Simulation summary

Q: What does HSE06 on r2SCAN geometries give for an O atom (bonded to 3 Ga at 1.84 to 1.89 Å) (the lower in coupling of 2 such) in amorphous indium gallium oxide with an atomic In:Ga ratio of 1:5 (melt-quench model no. 8, without defects) (remark: such values missed their lab check; a learned potential made the glass)?
A: The oxygen-17 quadrupolar coupling C_Q is 4.68 MHz.

Task: estimate the r2SCAN result for an O atom (bonded to 1 In, 1 Ga and 2 Zn; 2.98 Å from the defect) at an O vacancy holding two H (charge 0; as two H on metals; the missing O was bonded to 1 In, 2 Ga and 1 Zn; nearest metals Ga at 2.0 Å, Ga at 2.2 Å, In at 2.3 Å, Zn at 2.8 Å and Ga at 3.4 Å) in a-In–Ga–Zn–O with cation ratio In:Ga:Zn = 2:3:1 (remark: such values missed their lab check; a learned potential made the glass).
Answer: oxygen-17 quadrupolar coupling C_Q -1.13 MHz and η (EFG) 0.85

Q: What does r2SCAN give for an O atom (bonded to 2 Ga and 1 Zn; to 2 Ga without the defect; 3.61 Å from the defect) at an O vacancy (charge 0; the missing O was bonded to 2 Ga and 1 Zn; nearest metals Ga at 1.5 Å, Ga at 1.6 Å, Zn at 3.3 Å, Ga at 3.3 Å and Ga at 3.5 Å) in amorphous Ga-Zn oxide (Ga:Zn = 2:1) (remark: such values missed their lab check; a learned potential made the glass)?
A: The oxygen-17 quadrupolar coupling C_Q is 6.19 MHz and the η (EFG) is 0.39.

Task: estimate the r2SCAN result for an O atom (bonded to 1 In and 3 Zn at 1.92 to 2.16 Å) in amorphous indium zinc oxide with an atomic In:Zn ratio of 1:1 (melt-quench model no. 6, without defects) (remark: such values missed their lab check; a learned potential made the glass).
Answer: oxygen-17 quadrupolar coupling C_Q -1.87 MHz and η (EFG) 0.52

Task: estimate the LAK on r2SCAN geometries result for an O atom (bonded to 1 In and 2 Ga; 3.49 Å from the defect) at an O vacancy (charge 0; the missing O was bonded to 1 In, 1 Ga and 1 Zn; nearest metals Ga at 1.7 Å, Zn at 1.7 Å, In at 2.9 Å, Ga at 3.1 Å and Ga at 3.2 Å) in a-In–Ga–Zn–O with cation ratio In:Ga:Zn = 1:2:1 (remark: such values missed their lab check; a learned potential made the glass; includes a lasting rearrangement of the glass; the sign means little, as η is near 1).
Answer: oxygen-17 quadrupolar coupling C_Q -3.71 MHz

Task: estimate the LAK on r2SCAN geometries result for an O atom (bonded to 4 Zn; 3.68 Å from the defect) at interstitial H (charge -1; as a hydroxyl; nearest metals Zn at 2.2 Å, Zn at 2.4 Å, Zn at 2.5 Å, Zn at 2.5 Å and Zn at 2.6 Å) in amorphous indium zinc oxide with an atomic In:Zn ratio of 1:2 (remark: such values missed their lab check; a learned potential made the glass; it may ionize in a larger cell; metals trap two of the electrons, and in HSE06 such forms are almost never as stable as charge +1; includes a lasting rearrangement of the glass).
Answer: oxygen-17 quadrupolar coupling C_Q -3.41 MHz

Q: What does r2SCAN give for an O atom (bonded to 1 In, 1 Ga and 2 Zn at 1.87 to 2.26 Å) in amorphous In-Ga-Zn oxide (In:Ga:Zn = 2:1:2) (defect-free, quenched sample 7) (remark: such values missed their lab check; a learned potential made the glass)?
A: The oxygen-17 quadrupolar coupling C_Q is 1.68 MHz and the η (EFG) is 0.64.

Task: estimate the LAK on r2SCAN geometries result for an O atom (bonded to 3 Ga; 3.20 Å from the defect) at an O vacancy (charge 0; the missing O was bonded to 2 Ga and 1 Zn; nearest metals Ga at 1.4 Å, Ga at 1.6 Å, Zn at 2.3 Å, Ga at 2.8 Å and Ga at 3.2 Å) in amorphous Ga-Zn oxide (Ga:Zn = 5:1) (remark: such values missed their lab check; a learned potential made the glass).
Answer: oxygen-17 quadrupolar coupling C_Q 4.60 MHz

Q: What does LAK on r2SCAN geometries give for an O atom (bonded to 3 Ga; 2.58 Å from the defect) at an O vacancy (charge +2; the missing O was bonded to 3 Ga; nearest metals Ga at 2.2 Å, Ga at 2.5 Å, Ga at 2.5 Å, Ga at 3.0 Å and Ga at 3.6 Å) in amorphous form of Ga$_2$O$_3$ (remark: such values missed their lab check; a learned potential made the glass)?
A: The oxygen-17 quadrupolar coupling C_Q is 5.49 MHz.

Q: What does r2SCAN give for an O atom (bonded to 2 In and 1 Ga; to 3 In and 1 Ga without the defect; 3.14 Å from the defect) at an O vacancy with one H 3.1 Å away (charge -1; as H on metal; the missing O was bonded to 1 In, 2 Ga and 1 Zn; the metals nearest to the vacant site are Zn at 1.6 Å, In at 2.0 Å, Ga at 2.3 Å, In at 3.2 Å and Ga at 3.4 Å) in InGaZnO$_4$ in a low-density amorphous state at 5.24 g/cm³ (remark: such values missed their lab check; a learned potential made the glass; it may ionize in a larger cell; metals trap two of the electrons, and in HSE06 such forms are almost never as stable as charge +1)?
A: The oxygen-17 quadrupolar coupling C_Q is 4.43 MHz and the η (EFG) is 0.46.

Q: What does HSE06 on r2SCAN geometries give for an O atom (bonded to 1 Ga and 2 Zn; 3.76 Å from the defect) at interstitial H (charge -1; as H on metal; nearest metals Zn at 1.7 Å, Ga at 1.8 Å, Zn at 3.1 Å, Zn at 3.2 Å and Ga at 3.2 Å) in amorphous Ga-Zn oxide (Ga:Zn = 1:1) (remark: such values missed their lab check; a learned potential made the glass; usually not the lowest form at this charge)?
A: The oxygen-17 quadrupolar coupling C_Q is 4.22 MHz.

Task: estimate the r2SCAN result for an O atom (bonded to 1 In and 2 Ga; 2.67 Å from the defect) at two interstitial H from a split H2 (charge 0; as one H on metal and a hydroxyl; the metals nearest to either H are In at 1.7 Å, Ga at 2.5 Å, In at 2.7 Å, In at 2.8 Å and In at 3.0 Å) in amorphous indium gallium oxide with an atomic In:Ga ratio of 2:1 (remark: such values missed their lab check; a learned potential made the glass).
Answer: oxygen-17 quadrupolar coupling C_Q 5.49 MHz and η (EFG) 0.61